First-principles data

At the PET-OMat-S (machine-learned potential) level, the (100) surface of FeGe2 (I4/mcm) (11.6 Å film) shows an E$_{surf}$ of 1.2 J m-2. According to r²SCAN, a (10$\bar{1}$0) slab of rhombohedral YKTe$_2$ (R$\bar{3}$m, No. 166) (film 5.1 angstroms in thickness) has an average nearest-neighbor distance of 3.119 angstrom, a vertical distance between the film's topmost and bottommost nuclei of 5.173 angstrom and a smallest interatomic separation of 2.890 angstrom. According to MS-PBEl, the (110) surface of WMo2Cr (P4/mmm) (4.3 Å film) has a near-Fermi-level density of states (DOS, window half-width ≈ 0.2 eV) of 1.051 states/eV per atom. At the HSE06 level, a slab model of the (11$\bar{2}$0) surface of CuGdO$_2$ (≈7-Å-thick layer with the outermost Gd substituted by La, indices in the ordered crystal's lattice basis) shows an electron affinity χ of 1.0 eV. At the PBEsol level, a (100) slab of tetragonal Ir$_2$Ti$_2$Mg (P4/mbm, No. 127) (film 11.1 angstroms in thickness) shows a WF of 4.0 eV. According to HSE06, Ag2 La1 O5 Pr1 (#8) has a largest on-site spin moment of 1.848 μB. According to HSE06, Hg substituting for Ga in Sr3Ga2P4 (C2/c) (1 in 8) (remark: doubtful: it includes the strain energy of another functional's geometry) has a substitution energy E$_{sub}$ of 2.0 eV. According to LDA (VWN), a gold dopant on a vanadium site (12-fold site) in tetragonal V$_3$B$_2$ (P4/mbm, No. 127) (substitution level 1/18) has a near-Fermi-level density of states (DOS, window half-width ≈ 0.4 eV) of 0.451 states/eV per atom. At the r²SCAN level, a (010) slab of orthorhombic Zr$_3$HfN$_2$ (Amm2, No. 38) (film 15.2 angstroms in thickness) shows a WF of 3.3 eV. According to LDA, a bismuth dopant on a selenium site in orthorhombic Hf$_2$N$_2$Se (Immm, No. 71) (substitution level 1/5) (remark: doubtful) has a calculated max. energy gap near E$_F$ of 0.720 eV. According to r²SCAN, a (010) slab of monoclinic MoZr$_3$C$_2$N$_2$ (Cm, No. 8) (film 4.8 angstroms in thickness) has a near-Fermi-level density of states (DOS, window half-width ≈ 0.2 eV) of 0.408 states/eV per atom. According to r²SCAN, HfZr3Nb2V2N8 (P1) has a near-Fermi-level density of states (DOS, window half-width ≈ 0.4 eV) of 0.259 states/eV per atom and a Hf$_2$NbVN$_4$–Zr$_2$NbVN$_4$ mixing energy (Cm endmembers as reference) of 0.672 meV/atom. According to HSE06, triclinic Cu$_4$P$_4$As$_7$N (P1, No. 1) (remark: doubtful: it includes the strain energy of another functional's geometry) has a ΔE$_f$ of 0.1 eV atom⁻¹. According to mBEEF, the (100) surface of CdHg2SeO6 (P-1) (11.9 Å film) has an electron affinity χ of 5.6 eV. According to PBEsol, a manganese dopant on an iron site (site 1 of 3) in rhombohedral Al$_2$Fe$_3$W$_2$ (R3m, No. 160) (substitution level 1/12) (remark: doubtful) has a total spin moment per cell of 0.146 μB and a largest on-site spin moment of 0.050 μB. According to HISS, the (010) surface of CoCrAs2 (Pmn21) (10.7 Å film) (remark: doubtful: it includes the strain energy of another functional's geometry) has an E$_{surf}$ of 1.3 J m-2. According to DD-RSH-CAM, a titanium dopant on an antimony site in monoclinic BiNa$_2$SbTe$_4$ (P2/m, No. 10) (substitution level 1/4) (remark: doubtful: the step to a band edge, which was taken from another method's bands, may not hold here) has a calculated max. energy gap near E$_F$ of 1.515 eV and a calculated energy gap between occupied and unoccupied states of 1.515 eV. According to PBEsol, rhombohedral Co$_7$Fe$_2$Sc$_3$ (R$\bar{3}$m, No. 166) has a near-Fermi-level density of states (DOS, window half-width ≈ 0.4 eV) of 1.191 states/eV per atom, a near-E$_F$ spin polarization of -37.24 % and a largest on-site spin moment of 2.282 μB. At the r²SCAN level, cubic Mn$_2$VAs (Fm$\bar{3}$m, No. 225) shows a near-Fermi-level density of states (DOS, window half-width ≈ 0.2 eV) of 0.258 states/eV per atom, a mean carrier speed at the Fermi energy of 2.169 10⁵ m/s, a Voigt–Reuss–Hill shear modulus of 122.2 GPa, an E$_{VRH}$ of 316.7 GPa, an elastic modulus C$_{11}$ of 442.8 GPa and an elastic modulus C$_{12}$ of 167.5 GPa. According to r2SCAN+SOC, a titanium dopant on an antimony site in tetragonal Cu$_3$SbSe$_4$ (I$\bar{4}$2m, No. 121) (substitution level 1/4) (remark: doubtful: it includes the strain energy of another functional's geometry) has a substitution energy E$_{sub}$ of -2.7 eV. At the r²SCAN level, the (110) surface of CuSnSbSe3 (P21/m) (10.7 Å film) shows an ionization potential of 4.8 eV. According to PBEsol, CaY2InN (P4/mmm) has an elastic modulus C$_{33}$ of 145.3 GPa, an elastic modulus C$_{44}$ of 63.60 GPa and an isotropic Poisson ratio (VRH) of 0.188. According to r²SCAN, a lead dopant on a silver site in tetragonal Ag$_2$YbSi$_2$ (I4/mmm, No. 139) (substitution level 1/10) (remark: doubtful) has an a-axis lattice constant of 4.204 angstrom and a c of 10.80 angstrom. At the PBEsol level, the (100) surface of CdHg2SeTe2 (Cmc21) (13.5 Å film) shows a calculated E$_{gap}$ of 0.7 eV. At the r2SCAN+SOC level, a hafnium dopant on a scandium site (next to 12 Al, 3 La and 1 Sc) in monoclinic Al$_8$Sc$_3$La (Cm, No. 8) (substitution level 1/9) shows a near-Fermi-level density of states (DOS, window half-width ≈ 0.4 eV) of 0.513 states/eV per atom. At the HSEsol+SOC level, a (010) slab of orthorhombic Al$_2$In$_3$As$_4$Sb (Imm2, No. 44) (film 6.4 angstroms in thickness) shows a calculated E$_{gap}$ of 0.4 eV. According to AM05, orthorhombic Zn$_2$ZrHf$_5$O$_2$ (Amm2, No. 38) (remark: doubtful: it includes the strain energy of another functional's geometry) has a Zr$_3$ZnO–Hf$_3$ZnO mixing energy (Cmcm endmembers as reference) of 0.327 meV/atom. At the TPSS level, orthorhombic TiHf$_3$C$_3$N (Amm2, No. 38) shows a near-Fermi-level density of states (DOS, window half-width ≈ 0.4 eV) of 0.203 states/eV per atom. At the HSE06 level, a (010) slab of orthorhombic Cu$_6$Ag (Immm, No. 71) (film 5.2 angstroms in thickness) shows a calculated E$_{gap}$ of 0.0 eV. According to rev-vdW-DF2, a sheet of Hf3TiSe8 (R-3m) (1 layer) has a ΔE$_f$ of -1.2 eV atom⁻¹. At the r2SCAN+D3(BJ)-ATM level, the (100) surface of InGaS2 (P21/m) (12.7 Å film) shows an ionization potential of 5.3 eV. At the PBEsol level, a neutral zirconium vacancy (site 1 of 2) in triclinic ZnZr$_8$N$_4$ (P$\bar{1}$, No. 2) (simulation box of 26 atoms) (remark: doubtful: it relaxed to a cell whose proportions differ from the given one's by over 8%) shows a near-Fermi-level density of states (DOS, window half-width ≈ 0.4 eV) of 0.639 states/eV per atom.